Calculated properties

crystal & symmetry & functional & Tl$_2$TaSBr$_5$–Rb$_2$TaSBr$_5$ mixing energy (I4mm endmembers as reference) [meV per atom] \\
\hline
RbTlTaSBr$_5$ & Imm2 & GGA-PBEsol & 1.713 \\